DFT results

PbFe<sub>7</sub> (#139); MS0; density of states within about 0.2 eV of the Fermi level 0.613 states/eV per atom; spin polarisation near the Fermi level -25.55 %; largest spin moment on one atom 2.671 μB
TaZrSTe<sub>3</sub> (#156), +3% (0001) biaxial strain, out-of-plane dimension fixed; LDA; density of states within about 0.2 eV of the Fermi level 0.709 states/eV per atom
Ru2B3 (P63/mmc), +1.12% shear strain between [11-20] and [0001]; LDA; density of states within about 0.2 eV of the Fermi level 0.209 states/eV per atom
Ag<sub>2</sub>U (#63); PBEsol+SOC; density of states within about 0.2 eV of the Fermi level 2.306 states/eV per atom; largest spin moment on one atom 2.348 μB; largest orbital moment on one atom, in size 2.849 μB
RhNi<sub>3</sub>Nb<sub>4</sub> (#47); r²SCAN; density of states within about 0.2 eV of the Fermi level 0.856 states/eV per atom
RhMo (#123); HSE; density of states within about 0.2 eV of the Fermi level 0.402 states/eV per atom; mean Fermi velocity 8.978 10⁵ m/s
Sc<sub>3</sub>MgN (#65); BEEF-vdW (remark: doubtful: the average over energy may be far from the value at the Fermi level itself, and can even change the other way); density of states within about 0.2 eV of the Fermi level 0.871 states/eV per atom
NbMoRuCo (F-43m); GGA-PBEsol (remark: doubtful); density of states within about 0.2 eV of the Fermi level 1.580 states/eV per atom; largest spin moment on one atom 0.478 μB
CsCdH3 (Pm-3m); r²SCAN; density of states within about 0.2 eV of the Fermi level 0.061 states/eV per atom
Pt<sub>3</sub>Pd<sub>3</sub>W<sub>2</sub> (#21); HISS; density of states within about 0.2 eV of the Fermi level 0.420 states/eV per atom
Sn<sub>5</sub>MnV<sub>2</sub>Si (#5), biaxially strained by +3.6% in the (001) plane; SCAN; density of states within about 0.2 eV of the Fermi level 0.582 states/eV per atom; spin polarisation near the Fermi level 1.32 %; largest spin moment on one atom 3.644 μB
Ti<sub>2</sub>PSb (#194), uniaxial strain ε = +2% along [11-20]; r²SCAN; density of states within about 0.2 eV of the Fermi level 0.372 states/eV per atom; energy relative to the unstrained cell 3.212 meV/atom; uniaxial stress, positive in tension 2.938 GPa
GeSiC3 (Imm2); r²SCAN; density of states within about 0.2 eV of the Fermi level 0.067 states/eV per atom
ScTi2As (Cmcm), on the lattice of ScZr2As; WC; density of states within about 0.2 eV of the Fermi level 1.381 states/eV per atom
Au<sub>2</sub>Se (#164); r²SCAN; density of states within about 0.2 eV of the Fermi level 0.520 states/eV per atom; mean Fermi velocity 8.548 10⁵ m/s; shear modulus (Hill average) 23.44 GPa; Young's modulus (Hill average) 65.54 GPa; elastic constant C11 134.8 GPa; elastic constant C12 77.09 GPa
WMoN2 (R-3m); MS2; density of states within about 0.2 eV of the Fermi level 0.702 states/eV per atom; mean Fermi velocity 5.082 10⁵ m/s
GaSb<sub>2</sub>Se (#160); vdW-DF-cx; density of states within about 0.2 eV of the Fermi level 0.435 states/eV per atom; mean Fermi velocity 6.205 10⁵ m/s
Zn<sub>3</sub>MgSe<sub>2</sub>Te<sub>2</sub> (#65); GGA-PBEsol; density of states within about 0.2 eV of the Fermi level 0.333 states/eV per atom
TaHfSeTe<sub>3</sub> (#6), +2% (001) biaxial strain, out-of-plane dimension fixed; rVV10; density of states within about 0.2 eV of the Fermi level 0.521 states/eV per atom; energy relative to the unstrained cell 7.437 meV/atom; mean in-plane stress, positive in tension 1.936 GPa
GaAu<sub>2</sub>Mg (#194); SCAN; density of states within about 0.2 eV of the Fermi level 0.206 states/eV per atom
SnAlNi (#107); LDA+SOC; density of states within about 0.2 eV of the Fermi level 0.524 states/eV per atom
Pb<sub>2</sub>SiC (#160); WC; density of states within about 0.2 eV of the Fermi level 0.323 states/eV per atom
Ni<sub>2</sub>PdHfSi<sub>4</sub> (#6), uniaxial strain ε = -1.2% along [001]; LDA; density of states within about 0.2 eV of the Fermi level 0.416 states/eV per atom
lanthanum disilicide (#141), at the lattice parameters of CmSi2; PBEsol+U; density of states within about 0.2 eV of the Fermi level 0.526 states/eV per atom